| crystal | symmetry | case | functional | remark | isotropic ⁸⁷Sr hyperfine coupling constant [MHz] | ⁸⁷Sr anisotropic hyperfine coupling b (A∥ = a + 2b) [MHz] |
|---|---|---|---|---|---|---|
| ZrHfO4 | Pc, no. 7 | complex formed by C incorporated on the O sublattice and Sr incorporated on the Hf sublattice (C_O–Sr_Hf), polar orthorhombic phase, Hf and Zr in alternate (001) planes, charge +1, spin 1/2, on the O site with 2 Hf and 2 Zr at a mean 2.19 Å, about C1 symmetry, nucleus: Sr with 7 O at 2.26 to 3.08 Å, part of the defect, 3.13 Å from the atom with the most spin | r2SCAN on HSE06 geometries | this charge is never the stable one; the isotropic part lacks core polarization | 1.03 | -0.08 |